First-principles data

MgPt4PdSb (P4/mmm) | hybrid DFT (HSE06) | calculated energy band gap: 0.00 eV
CaCoGe (P4/nmm) | hybrid DFT (HSE06) (remark: without LO-TO splitting) | highest phonon wavenumber at q = 0 (without LO–TO splitting): 280 cm^-1
FeRuZn6 (Cmcm), shear strain of +2.25% between the [010] and [001] directions | hybrid DFT (HSE06) | net magnetization: 0.00 μB/atom
LiAlSiS4 (I-4) | DFT (r2SCAN) | E_f: -1.18 eV atom⁻¹
ordered Sr0.5Ca0.5O2 (C2/m) | evGW0@PBEsol | calculated lowest direct bandgap: 5.575 eV
VPO5 (P4/nmm), started as P4/n | BEEF-vdW | θD from the mean sound velocity: 455.0 K
Nb2Re2S5Te3 (P3m1) | DFT-LDA | N(E) within ~0.4 eV of EF: 0.746 states/eV per atom
InGaSe2 (Fd-3m) | PET-OMat-S (machine-learned potential) | average volume per atom: 24.2 Å³ per atom